Calculated properties

Br2Cl4KMoRb (space group C2) by PBEsol+DMFT -> maximum long-time d-shell magnetic moment in the paramagnetic phase 1.866 Bohr magnetons, largest unscreened (instantaneous) d-shell local moment 2.280 Bohr magnetons